## amorphous indium gallium zinc oxide with an atomic ratio of In:Ga:Zn = 2:1:1, O atom (bonded to 1 In, 2 Ga and 1 Zn; 2.78 Å from the defect) at an O vacancy (charge 0; the missing O was bonded to 2 Ga and 1 Zn; nearest metals Zn at 1.5 Å, Ga at 1.6 Å, Ga at 2.3 Å, Ga at 2.5 Å and Ga at 3.4 Å)
LAK on r2SCAN geometries results
remark: such values missed their lab check; a learned potential made the glass
quadrupole coupling C_Q of ¹⁷O: -3.15 MHz

## perovskite cell of 8 CaTiO3 units with 4 of its titanium atoms replaced by tin, single SQS, relaxed to zero stress
HSE06 on r2SCAN+rVV10 geometries results
remark: not checked against measurements
energy relative to 0.5 perovskite CaTiO3 + 0.5 perovskite CaSnO3: 48.9 meV per formula unit

## quartz (SiO2) (P3_221), V_O-H_i associate, charge 0, spin 1/2, about C1 symmetry, nucleus: O with 2 Si at 1.61 Å, 3.85 Å from the atom with the most spin
DD-PBE0 on HSE06 geometries results
remark: this charge is never the stable one
isotropic ¹⁷O hyperfine coupling a: -1.88 MHz
axial ¹⁷O hyperfine coupling b (A∥ = a + 2b): -0.75 MHz
quadrupole coupling eQVzz/h of ¹⁷O: -5.42 MHz
net spin on the atom (in its Voronoi cell): 0.007 electrons

## adsorbate-free Ru(0001), recoil ejection of Ru from the surface, E_recoil = 8.643 eV, directed along the outward normal, on the topmost Ru (9 Ru–Ru bonds to the slab), A_cell = 0.76 nm², T = 0 K, single run
r2SCAN molecular dynamics results
rise of the Ru (at 137.6 fs): 3.58 Å
rise of the Ru (at 173.6 fs): 4.05 Å
rise of the Ru (at 215.6 fs): 4.53 Å

## amorphous InGaZnO4 (cooled at 270 K/ps), O atom (bonded to 1 In and 2 Ga; 3.05 Å from the defect) at interstitial H (charge +1; as a hydroxyl; nearest metals Ga at 2.3 Å, Zn at 2.5 Å, Zn at 2.7 Å, In at 2.8 Å and In at 3.5 Å)
r²SCAN results
remark: such values missed their lab check; a learned potential made the glass; includes a lasting rearrangement of the glass
quadrupole coupling C_Q of ¹⁷O: 5.56 MHz
field-gradient asymmetry η: 0.12

## atomic F adsorbed on Ir(111) precovered with 11.6 F per nm², 1.03 nm² cell
rev-vdW-DF2 results
shortest bond from adsorbate F to surface Ir: 1.91 Å

## chlorine substituted for oxygen in a stack of orthorhombic Hf0.5Zr0.5O2 sandwiched between tungsten (001) electrodes, 2.3 Å from the terminating plane of the electrode at interface 1, local bonding 2 Hf + 1 W, density per area 7.5×10¹³ cm⁻²
HSE06 results
remark: one site in one model; includes a wider rearrangement of the stack; not checked against measurements
formation energy at the electrode's Fermi level (against Cl2 molecules and O2 molecules): 3.18 eV

## reaction SiH2I2* → SiHI2* + H* on Si-terminated CoSi2(111) precovered with 4.0 (Cp) per nm², slab area 1.49 × 10⁻¹⁴ cm² per cell
RPBE//rev-vdW-DF2 results
remark: not checked against measurements; the layer rearranges into a higher form than its reference, and a lower one may exist
reaction energy (each species adsorbed separately): 1.42 eV

## fluorinated monoclinic HfO2(-111), with 18.3 F per nm², surface Hf atom (bonded to 3 F and 4 O; 2.7 Å below the surface's top heavy atom; one of 3 alike)
r2SCAN on r2SCAN+rVV10 geometries results
remark: the surface is metastable, as it has a lower form
Bader charge of Hf (ground state): 2.69 e
Bader charge of Hf (with the core hole, counting its charge): 2.86 e

## exit-channel complex of the gas-phase TiF4 + SiH(CH3)3 → TiHF3 + SiF(CH3)3 ligand exchange, S = 0
ωB97X-D3(BJ) results
entropy at 298 K and 1 bar relative to the separated reactants: -134.4 J/(mol K)
total Hirshfeld charge on the first reactant's atoms: -0.20 e

## cluster of 4 Ir atoms on Ag(111), lowest-energy structure lying parallel to the surface
r2SCAN+rVV10 results
shortest Ir-Ir distance within the cluster: 2.37 Å
shortest distance to a surface Ag atom: 2.70 Å
net Bader charge on the cluster: -0.51 e
net Hirshfeld spin moment on the cluster: 4.0 μB
adhesion energy against the free cluster frozen in this shape (positive if bound): 7.29 eV

## wurtzite-structure AlN with 4.17% of its cation sites occupied by Cr, unstressed, disorder represented by a single Al46Cr2N48 quasirandom cell
r2SCAN+rVV10 results
effective coordination number of Al: 4.0
mean bond length of Al: 1.890 Å
effective coordination number of Cr: 4.0
mean bond length of Cr: 1.965 Å
effective coordination number of N: 4.0
mean bond length of N: 1.892 Å

## Mo(110) surface with a 1/2 ML (2×1) oxygen overlayer in threefold sites, O atom (bonded to C, and to 2 Mo of the surface) of intact adsorbed acetylacetone (enol), adsorbed at a surface density of 0.89 × 10¹⁴ per cm²
PBEsol ΔSCF on r2SCAN+rVV10 geometries results
remark: its lab check passed, but had no case like this; at best metastable, as a reacted form is lower
core-level O 1s binding energy (from the Fermi level, calibrated to one measured line): 532.17 eV

## Al(CH3)2Cl2(a) → Al(CH3)2Cl(a) + Cl(a) on NiAl(110)-Al/Ni
harmonic transition-state theory on rev-vdW-DF2 results
remark: this method missed its lab check on barriers
log10 of the forward rate constant in s⁻¹ (200 °C): 8.9
log10 of the forward rate constant in s⁻¹ (300 °C): 9.5
log10 of the forward rate constant in s⁻¹ (400 °C): 10.0
log10 of the backward rate constant in s⁻¹ (300 °C, per site at unit coverages): 9.2

## beta-Ga2O3 (C2/m), Cu_Ga center, octahedral Ga site, neutral, 2 unpaired electrons, 1e20 defects/cm³, 300 K, relaxation-time approximation
PBEsol (partly with r2SCAN force constants) + T-matrix and Boltzmann transport results
remark: the same calculation in r2SCAN missed its lab check; leaves out scattering by the defect's spin or reorientation
phonon frequency (below which 50% of the heat is carried): 2.2 THz
phonon mean free path (below which 50% of the heat is carried): 74 nm

## aqueous-phase [B(HO2)(OH)2], trigonal planar, singlet, ligand bound by 1 O, protonated at O; ligand, in any protonation state: peroxide
B3LYP-D4/C-PCM with no outer waters results
O-H bond length of the most positive H: 0.976 Å
zero-point energy: 133.4 kJ/mol
coordination number of B: 3